Calculated properties

Compound, Case, Functional, Remark, "Formation energy standard deviation among defect sites, charge +1 [eV]"
substitutional N on the O site in amorphous In-Zn-O (In:Zn = 1:2), "Fermi level at the conduction-band minimum, relative to ½N2 and ½O2", DD-PBE0, "a learned potential made the glass; not checked against measurements, and a related check on crystals missed", 0.43